θ-tantalum mononitride (No. 187), neutral interstitial hydrogen (H$_\text{i}$), 36-atom cell, Ta-rich growth conditions; MACE-MPA-0 (machine-learned potential); formation energy E$_{f}$: 0.48 eV
Cd$_{2}$SSe (No. 166), (11-20)-oriented surface, 6.0 Å thick; PBE; mean distance to the closest neighbouring atom: 2.727 Å; extent of the slab's atomic coordinates along the surface normal: 4.028 Å; separation of the closest pair of atoms: 2.681 Å
NbWGe$_{2}$Si$_{2}$ (No. 12), (100)-oriented surface, 16.3 Å thick; r2SCAN; E$_{vac}$ − E$_{F}$: 4.31 eV
Ge$_{3}$CSi$_{12}$ (No. 6); PBEsol; formation energy per atom: 0.11 eV/atom